DFT results

DFT (PBE) run on BiSbN2Cl2 (Cmmm), at 3 GPa (remark: doubtful) finished: DOS within ~0.2 eV of EF = 0.253 states/eV per atom
DFT (PBE) run on FeSi (P213), with the lattice vectors of RuSi finished: DOS within ~0.2 eV of EF = 0.872 states/eV per atom, electron spin polarization in an energy window around EF = -75.10 %, maximum site-projected spin moment = 1.159 Bohr magnetons
DFT (PBE) run on ScTaC2 (R-3m), ε_biax = +0.8% in the (0001) plane finished: DOS within ~0.2 eV of EF = 0.148 states/eV per atom, strain energy Es = 2.113 meV atom⁻¹, mean in-plane stress (negative in compression) = 4.082 GPa
DFT (PBEsol) run on Fe2CoNi (Pmmm), +3% biaxial strain in the (100) plane, other dimensions held finished: DOS within ~0.2 eV of EF = 1.018 states/eV per atom, mean Fermi velocity ⟨vF⟩ = 2.912 10⁵ m/s, electron spin polarization in an energy window around EF = -63.78 %, maximum site-projected spin moment = 2.601 Bohr magnetons, strain energy Es = 26.41 meV atom⁻¹, mean in-plane stress (negative in compression) = 12.29 GPa
DFT (PBEsol) run on Mn2FePd3 (Cmmm), sheared by +5.4% between the [100] and [001] axes finished: DOS within ~0.2 eV of EF = 0.900 states/eV per atom, electron spin polarization in an energy window around EF = -62.71 %, maximum site-projected spin moment = 3.672 Bohr magnetons, strain energy Es = 11.28 meV atom⁻¹, shear stress component = 4.870 GPa
DFT (PBE) run on ordered InP0.75As0.25 (R-3m), ε_biax = -1.6% in the (10-10) plane finished: DOS within ~0.2 eV of EF = 0.519 states/eV per atom, strain energy Es = 4.056 meV atom⁻¹, mean in-plane stress (negative in compression) = -1.889 GPa
DFT (PBEsol) run on NbWO4 (Cmmm), -0.8% strain applied along the [010] axis finished: DOS within ~0.2 eV of EF = 0.485 states/eV per atom, strain energy Es = 1.345 meV atom⁻¹, σ (uniaxial, tension positive) = -4.275 GPa
LAK run on HfZr2CN2 (P3m1) finished: DOS within ~0.2 eV of EF = 0.277 states/eV per atom